1. iron beryllium silicide (FeBeSi) (Fdd2, orthorhombic), (010) facet, spin polarization neglected: r2SCAN surface energy σ 2.36 J m⁻²
2. sodium mercury antimonide (NaHgSb) (F-43m, cubic): r2SCAN+rVV10 average volume per atom 26.4 Å3/atom
3. barium ruthenium fluoride (BaRuF₅) (P2₁/c, monoclinic): PBEsol+DMFT at 600 K relative contribution of one type of magnetic ion to the states at the poorer band edge (DMFT) 89 %
4. NiPt (I41/amd), (213) surface: r2SCAN E_vac − EF 4.96 eV
5. scandium silicide (Sc₄Si) (P-1, triclinic): r2SCAN computed electronic band gap 0.00 eV
6. MgAl2O4 (R3m): r2SCAN net spin moment 0.00 μ_B/atom
7. cristobalite-type boron phosphate, gap: G0W0: the Bethe-Salpeter equation (on r2SCAN's bands) Bethe-Salpeter binding energy Eb of the first singlet exciton 1.386 eV, E(first bright exciton) − E(S1) 673 meV, E(first non-dark singlet) − E(S1) 564 meV, energy of the lowest singlet exciton relative to the lowest triplet 457.4 meV
8. B4 C3 Hf1 Ta2 W2 (P-6m2, hexagonal): PBEsol average volume per atom 10.0 Å3/atom